DFT results

[r2SCAN] CuHg2AlTe4 (Pmn21): incompressibility = 46 GPa
[r²SCAN+rVV10] Ag2ZnGeTe3Se (Cm): incompressibility = 50 GPa